Simulation summary

We ran DFT (PBEsol) on the HfZrTiN$_3$(010) surface (space group #44) (4.4 Å thick layer) and found that its average DOS within approximately ±0.2 eV of the Fermi level is 0.533 states/eV per atom.
We ran r2SCANh on sulfur-site antimony (site 5 of 5) in ordered MoS$_{1.25}$Se$_{0.75}$ (space group #156) (1/15 substitution) (remark: doubtful: the moment doesn't fit the electron count, so bands are partly filled on this k-mesh) and found that its theoretical largest eigenvalue gap in the neighborhood of the Fermi level is 0.505 eV, its theoretical HOMO-LUMO gap is 0.000 eV, its net spin magnetic moment per cell is 0.778 μ_B and its maximum spin magnetic moment on a single atom is 0.111 μ_B.